Compound & Symmetry & Case & Method & Remark & S at carrier concentration 1e+18 cm⁻³ and T = 600 K [μV/K] & S at carrier concentration 1e+19 cm⁻³ and T = 600 K [μV/K] & S at carrier concentration 1e+20 cm⁻³ and T = 600 K [μV/K] & S at carrier concentration 1e+21 cm⁻³ and T = 600 K [μV/K] \\
\hline
HgGeS & P3m1 & holes & r2SCAN + spin-orbit coupling & The undoped crystal's own electrons and holes change the coefficient by 10 μV/K or more up to 10¹⁸ per cm³ at 600 K and up to 10¹⁹ at 900 K, and the second set's often at heavier doping and lower temperature too. Those values hang on the gap, and on giving electrons and holes the same relaxation time. r2SCAN usually makes a gap too narrow. HSE06 gives these bands a gap of 0.94 eV & 638 & 455 & 260 & 106 \\
GeAs4Se8 & F-43m & holes & HSE06 + spin-orbit coupling & - & 669 & 473 & 279 & 104 \\
Li5NbO5 & C2/c & electrons & r2SCAN + spin-orbit coupling & - & -605 & -408 & -223 & -102 \\
PSbSnZn & Cc, monoclinic & n-type carriers & r2SCAN + spin-orbit coupling & The undoped crystal's own electrons and holes change the coefficient by 10 μV/K or more up to 10¹⁸ per cm³ at 900 K, and the second set's often at heavier doping and lower temperature too. Those values hang on the gap, and on giving electrons and holes the same relaxation time. r2SCAN usually makes a gap too narrow. HSE06 gives these bands a gap of 0.91 eV & -461 & -287 & -161 & -78 \\
N6Sc5Y & C2/m, monoclinic & mobile holes (h⁺) & r2SCAN + spin-orbit coupling & The undoped crystal's own electrons and holes change the coefficient by 10 μV/K or more up to 10¹⁹ per cm³ at 600 K and up to 10²⁰ at 900 K, and the second set's often at heavier doping and lower temperature too. Those values, of which some even have their sign reversed, hang on the gap, and on giving electrons and holes the same relaxation time. r2SCAN usually makes a gap too narrow. HSE06 gives these bands a gap of 0.94 eV & 8 & 356 & 207 & 70 \\
Ba3CaSb2O9 & C2/c & holes & r2SCAN + spin-orbit coupling & The holes are so heavy that they may hop rather than move in bands, which the calculation assumes & 816 & 618 & 420 & 224 \\
AgPt2S4 & P2/m & holes & r2SCAN + spin-orbit coupling & The undoped crystal's own electrons and holes change the coefficient by 10 μV/K or more up to 10¹⁸ per cm³ at 600 K and up to 10¹⁹ at 900 K, and the second set's often at heavier doping and lower temperature too. Those values, of which some even have their sign reversed, hang on the gap, and on giving electrons and holes the same relaxation time. r2SCAN usually makes a gap too narrow. HSE06 gives these bands a gap of 1.12 eV & 218 & 375 & 194 & 64 \\
Y2GeO5 & P21/c & holes & r2SCAN + spin-orbit coupling & - & 763 & 565 & 366 & 165 \\